First-principles data

When arsenic on a ruthenium site at an I1-type (0001) stacking fault in ruthenium metal (No. 194) is calculated with RPBE on r²SCAN geometries (remark: not checked against measurements; the reference site may not be converged), the ΔE_seg (site adjacent to the fault plane, nearest position, negative = segregation favored) is -0.354 eV.

When B on C's site at the double Shockley stacking fault (6,2) on (0001) in SiC (P63mc) (4H polytype, Zhdanov numbers counted towards the Si face, charge -1) is calculated with HSE06 on r²SCAN geometries (VASP) (remark: not checked against measurements; uncertain by about 0.01 eV from the potential step across the fault), the energy change on moving the guest from a bulk cubic site on its lower-energy side of the polar fault to the site nearest the fault plane (negative if bound) is 0.165 eV and the energy change on moving the guest from a bulk cubic site on its lower-energy side of the polar fault to the lowest-energy site near the fault (negative if bound) is 0.099 eV.